Simulation summary

Crystal  Symmetry  Case  Functional  Remark  Result  experiment
Na3AlF6  R3, rhombohedral  -  r2SCAN  -  magnetization M 0.00 μ_B/atom  -
PdPtP4(010) surface  P21/c, monoclinic  -  r2SCAN  -  valence band maximum below the vacuum level 5.45 eV  -
Li2PdH3  Cmcm, orthorhombic  -  r2SCAN  -  calculated band-gap energy 0.00 eV  -
NaPbPt6O8  Pm-3, cubic  -  r2SCAN  -  r2SCAN electron-phonon resistivity at 300 K in the lowest-resistivity direction 15.67 uOhm cm; resistivity ratio of the least conductive to the most conductive direction at the r2SCAN level 1.00; phonon-limited resistivity at 77 K from the Ziman formula (r2SCAN) 2.79 uOhm cm; temperature coefficient of the phonon-limited resistivity at 300 K in r2SCAN 0.374 % per K; Drude relaxation time at 300 K (r2SCAN) 29.8 fs; Drude plasma frequency calculated with r2SCAN 3.24 eV  -
CaMg5Ta2O2N6  Pc  no spin  r2SCAN  -  formation energy from the elements -1.66 eV per atom  -
LaFe3IrSb12  R-3, rhombohedral  temperature: 300  Boltzmann equation in PET-MAD, on a structure that the potential relaxed and DFT didn't  -  relative weight of the Wigner coherence term in κ_lat at 300 K (BTE with an ML interatomic potential) 11.94 %; fraction of the scattering of heat-carrying phonons arising from four-phonon (4ph) processes at 300 K in a Boltzmann transport calculation with a machine learning interatomic potential (MLIP) 14.2 %; phonon mean free path at which the normalized cumulative κL reaches 0.5 (BTE with an MLFF, T = 300 K) 10.4 nm; aa component of the lattice thermal conductivity tensor at 300 K (phonon Boltzmann equation, ML interatomic potential) 1.51 W/m·K; κL along b at 300 K (BTE, MLIP) 1.51 W/m·K; lattice thermal conductivity along the c axis at 300 K (BTE, MLIP) 1.76 W/m·K  -
Be2AlPN4  I-42m, tetragonal  -  HSE06  -  formation energy from the elements -1.21 eV per atom  -
LiGa2  P6222, hexagonal  -  r2SCAN  -  intermediate-to-maximum principal plasma frequency ratio 0.83; planar-surface αs 22 %; T_vis (daylight, 10 nm thick film) 10 %; plasmonic quality factor −ε1/ε2 at 300 nm 2.12; reflectivity at 300 nm 79 %; reflectance difference between polarizations at 300 nm 3 points  -
Ca3SnTe2Br4  R3m  -  HSE06+D3  -  volume 31.1 A^3/atom  -
Ho2Fe3Si5  P4/mnc, tetragonal  -  r2SCAN  -  volume 14.4 A^3/atom  -
CaSiN2  Pna21, orthorhombic  -  r2SCAN  -  ε∞ 4.48; lowest zone-center optical phonon frequency 118 cm^-1; highest optical phonon frequency for q → 0 including the nonanalytic term 1025 cm^-1  -
LiCu12Al16  I-43m, cubic  -  r2SCAN, from the Fermi surface  -  direction-averaged plasma frequency 4.78 eV  -
Cu4Al4Si7P12Se4  P-4, tetragonal  -  r2SCAN with the gap of HSE06, with independent particles  -  n_max at 1310 nm 3.06  -
CsReO4  R3  -  PBE0  -  magnetization M 0.00 μ_B/atom  -
PdHfO4  Imma, orthorhombic  -  r2SCAN  -  volume 11.4 A^3/atom  -
Ir5Al3  P4/mmm, tetragonal  -  r2SCAN  -  D_calc 15.76 g cm⁻³; energy relative to competing phases 161 meV atom⁻¹; cohesive energy of the solid 6.42 eV per atom; density of states at the Fermi level 0.67 per eV per atom  -
WMo2O6  P42/mnm, tetragonal  -  r2SCAN+U  -  calculated Kane energy at the minimum direct band gap 0.00 eV; calculated energy of the absorption threshold above the fundamental gap 0.43 eV; double refraction for 589 nm light 0.106; RI at 589 nm 3.38  -
ZnRu2O4  Fd-3m, cubic  double counting: following, bands: r2scan, kelvin: 600  r2SCAN+DMFT at 600 K, paramagnetic, with an assumed rate for phonons  -  DMFT resistivity at 600 K 476 uOhm cm; DFT+DMFT thermopower S(600 K) 82 μV/K  -
Mg2Al3CrS8  R-3m  -  r2SCAN  -  D_calc 2.76 g cm⁻³; energy relative to competing phases 11 meV atom⁻¹; cohesive energy of the solid 4.30 eV per atom  -
Cs4CoTiO6  C2/m, monoclinic  -  r2SCAN+U  -  magnetization M 0.00 μ_B/atom  -
Y2NiS(010) surface  Cmcm, orthorhombic  ISPIN = 1  r2SCAN  -  specific surface energy 0.68 J/m²  -
LaZrN2  R-3m, rhombohedral  -  r2SCAN  -  formation energy from the elements -1.76 eV per atom  -
LaCuPO  P4/nmm, tetragonal  -  r2SCAN+rVV10  -  lowest principal plasma energy 0.67 eV; intermediate-to-maximum principal plasma frequency ratio 1; planar-surface αs 63 %; T_vis (daylight, 10 nm thick film) 57 %; plasmonic quality factor −ε1/ε2 at 1064 nm 0.74; reflectivity at 1064 nm 65 %  -
HgNbHS2  P-6m2  -  r2SCAN+rVV10  -  G-modulus 22 GPa; Young's modulus 56 GPa  -
CsSbH  C2/m, monoclinic  -  r2SCAN+rVV10  -  D_calc 3.50 g cm⁻³; energy relative to competing phases 121 meV atom⁻¹; cohesive energy of the solid 2.26 eV per atom  -
ScNb9  P4/m, tetragonal  -  r2SCAN  -  D_calc 7.87 g cm⁻³; energy relative to competing phases 56 meV atom⁻¹; cohesive energy of the solid 6.11 eV per atom; density of states at the Fermi level 1.39 per eV per atom  -
Sr3SnI2  C2/m, monoclinic  temperature: 300  r2SCAN+rVV10  -  r2SCAN BTE lattice thermal conductivity along c at 300 K 0.54 W/m·K  -
WO3  P63, hexagonal  -  r2SCAN+U  -  formation energy from the elements -2.19 eV per atom  WO3 (P21/c): formation enthalpy = -201.45 kcal/mol (298 K, yellow form)
YMnCo4  I-4m2  (112) surface  r2SCAN  -  electron work function 3.58 eV  -
Pd5Cu2In2(001) surface  Cmmm, orthorhombic  -  r2SCAN  -  specific surface energy 1.46 J/m²  -
Ag4Co3IrO8  R-3m  -  r2SCAN+U  -  G-modulus 51 GPa; Young's modulus 141 GPa  -
Mg6Cr2S9  P-31m, trigonal  -  r2SCAN  the magnetic order is undecided  magnetization M 0.35 μ_B/atom  -